Computed values

Formula & System & Functional & Remark & Hf 4f7/2 binding energy (referenced to the vacuum level of the adsorbate-free surface, calibrated to one measured line) [eV] \\
\hline
fluorinated monoclinic HfO2(-111), with 18.3 F per nm² & surface Hf atom (bonded to 3 O and 4 F, and to N of the adsorbate; 2.2 Å below the adsorbate-free surface's top heavy atom) beside intact adsorbed benzotriazole, coverage 0.76 per nm² & PBEsol ΔSCF on r²SCAN+rVV10 geometries & its lab check passed, but had no case like this; the surface is metastable, as it has a lower form; its calibration, in a metal, may not carry over; a bond of the surface opens; less sure for a transition metal in a compound & 23.99 \\